First-principles data

InGaPAs in Pmm2
functional: DFT (PBEsol)
enthalpy of formation: -0.3 eV/atom

NaSbO2 in C2/c
functional: DFT (PBEsol)
remark: doubtful
relative permittivity εr (electronic contribution, averaged over directions): 4.662
n_avg (long-wavelength limit, mean over directions): 2.159

WS3 in Imma
functional: DFT-LDA
remark: doubtful: it includes the strain energy of another functional's geometry
enthalpy of formation: -0.4 eV/atom

RhLiS2 in P-3m1
functional: DFT (r2SCAN)
volume: 16 Å³/atom

InSc3N4 in I4/mmm, under 1.5 GPa
functional: DD-RSH-CAM
computed band gap Eg: 1.7 eV

TaS2 in R-3m, -2.4% biaxial strain in the (0001) plane, other dimensions held
functional: HSE06+D3(BJ)
lowest q = 0 optical phonon frequency ν_opt (minus sign if imaginary): 249.3 cm^-1

In2ScGaN4 in Cm, +1% biaxial strain parallel to (100)
functional: DFT (PBEsol)
volume: 12 Å³/atom

WO3 in P-421m
functional: hybrid DFT (HSE06)
remark: without LO-TO splitting
highest phonon wavenumber at q = 0 (without LO–TO splitting): 1082 cm^-1